DFT results

- pair of neutral Mg and Re atoms in vacuum, lowest electronic state obtained, classical binary collision, repulsive part of the potential only, energy in the centre-of-mass frame: scalar-relativistic r2SCAN (remark: not checked against measurements) elastic momentum-transfer cross section Q<sub>m</sub> at 100 eV 3.82 Å², elastic momentum-transfer cross section Q<sub>m</sub> at 300 eV 2.28 Å², elastic momentum-transfer cross section Q<sub>m</sub> at 1000 eV 1.16 Å², elastic momentum-transfer cross section Q<sub>m</sub> at 3000 eV 0.586 Å²
- bare (0001) face of ruthenium, reaction Ru(EtCp)(NC4H4) → C11H12NRu* + H* (by C-H scission; Ru(EtCp)(NC4H4) = (ethylcyclopentadienyl)(pyrrolyl)ruthenium) at a full inhibitor layer of aniline (bound by aniline → C6H6N* + ½ H2; 1.9 per nm²), supercell area 1.57 nm², p<sub>gas</sub> = 10 Pa: transition-state theory on optB88-vdW//r2SCAN+rVV10 (remark: not checked against measurements; a spectator ligand has slipped on or left its metal; assumes that the H is carried off; no path to this product was searched; the inhibitors move aside, over an unknown barrier; with estimated vibrations) base-10 logarithm of the per-site net rate in s⁻¹ at 150 °C, assuming no competing reactions 2.2, base-10 logarithm of the per-site net rate in s⁻¹ at 250 °C, assuming no competing reactions 3.9, base-10 logarithm of the per-site net rate in s⁻¹ at 350 °C, assuming no competing reactions 4.1
- β-silicon nitride, P<sub>N</sub>, neutral off-center P on the N 6h site, directionally averaged: PBEsol (partly with r2SCAN force constants) + T-matrix and Boltzmann transport (remark: the same calculation in r2SCAN missed its lab check; may not be converged in the phonon mesh; this method makes the pure crystal's conductivity far too high) lattice heat conductivity for 1 × 10¹⁷ defects per cubic centimetre at 300 K 163 W/m·K, lattice thermal conductivity (LTC) with 1 × 10^18 defects/cm^3 at T = 300 K 160 W/m·K, lattice thermal conductivity (LTC) with 1 × 10^19 defects/cm^3 at T = 300 K 142 W/m·K, κ<sub>L</sub> at 300 K with 1 × 10²⁰ defects/cm³ 84.1 W/m·K, 300 K lattice thermal conductivity at a defect density of 1E21 cm-3 34.5 W/m·K
- gaseous GeH2Me, name: dihydrido(methyl)germanium: ωB97X-D3(BJ) germanium–hydrogen distance (centre to ligand) 1.544 Å, R_Ge–C 1.959 Å, C-Ge-H bond angle 111 °, H–Ge–H interatomic angle 109 °
- Sn on Mo's site in free-standing monolayer 2H-MoS2: r2SCAN+rVV10 + spin-orbit coupling (remark: such values missed their lab check) (+/0) level relative to the valence band maximum 0.13 eV, (+/0) level's depth below the conduction band minimum 1.60 eV, ε(+1/0) − E<sub>vac</sub> -5.99 eV, (0/-) level relative to the valence band maximum 0.99 eV, (0/-) level's depth below the conduction band minimum 0.74 eV, ε(0/-1) − E<sub>vac</sub> -5.13 eV
- a-Ga-Zn-O (cation ratio Ga:Zn = 1:1), O atom (bonded to 1 Ga and 3 Zn; 3.39 Å from the defect) at interstitial H (charge -1; as H on metal; nearest metals Zn at 1.6 Å, Ga at 2.6 Å, Zn at 2.6 Å, Zn at 3.0 Å and Ga at 3.1 Å): r2SCAN meta-GGA (remark: such values missed their lab check; a learned potential made the glass; usually not the lowest form at this charge; the sign means little, as η is near 1) C_Q(¹⁷O) 2.34 MHz, η<sub>Q</sub> 0.96
- hafnium-doped wurtzite Al<sub>0.75</sub>Sc<sub>0.25</sub>N (6.25% of the cation sites) with 2.08% compensating cation vacancies, (0001) epitaxial film, -1% biaxial strain, alloy modeled by one Al<sub>32</sub>Sc<sub>12</sub>Hf<sub>3</sub>N<sub>48</sub> SQS: r2SCAN+rVV10 N effective coordination number 3.7, mean N bond length 1.934 Å
- zincblende boron phosphide, Si<sub>B</sub>, charge state +1, free-carrier scattering neglected, defect concentration 1 × 10²⁰ cm⁻³: HSE06 (partly with r2SCAN force constants) + T-matrix and Boltzmann transport (remark: the same calculation in r2SCAN missed its lab check on dopants that give free carriers) κ<sub>lat</sub>(200 K) 533 W/m·K, κ<sub>lat</sub>(400 K) 224 W/m·K, κ<sub>lat</sub>(600 K) 150 W/m·K
- Si_ad on Al<sub>3</sub>Ta(110) (Al termination), Si coverage 1.4 atoms/nm², lowest-energy site: rev-vdW-DF2 (remark: metastable, as a structure with a displaced host atom lies lower) vertical position of Si above the clean surface's outermost atoms 1.06 Å, minimum Si–Al interatomic distance 2.47 Å, Si Bader charge -1.23 e
- AlN (aluminum nitride) (space group P6<sub>3</sub>mc), primary N recoil, wurtzite-type, 192-atom supercell at 0 K, one trajectory with recoil energy 39.1 eV, recoil atom 4-fold coordinated by Al, moving toward one bonding partner ~3° off their bond axis, 3° from head-on with a bonding partner, polar angle 71° from c, Al atom 1.9 Å along the launch line and 0.1 Å off it: PBEsol on r2SCAN geometries (remark: not checked against measurements) max. PE over trajectory frames (perfect lattice taken as zero) 27.04 eV
- gaseous Mo(OMe)4, name: tetramethoxomolybdenum: ωB97M-V//ωB97X-D3(BJ) (remark: not checked against measurements; a ground state's spin is unsure) IP_ad 6.22 eV, adiabatic EA 0.88 eV, E(neutral) − E(anion) at the anion's equilibrium geometry 2.34 eV
- MgF<sub>2</sub>(110), reaction Mg* + 2 F* + Al(CH3)3(g) → Mg vacancy + MgF(CH3)(g) + AlF(CH3)2(g) at a top Mg atom (originally bonded to 5 F), 1.58 nm^2 surface supercell: HSE06-D3(BJ)//r2SCAN+rVV10 (remark: r2SCAN+rVV10 missed its lab check on which materials etch) ΔE<sub>overall</sub> per atom removed 5.83 eV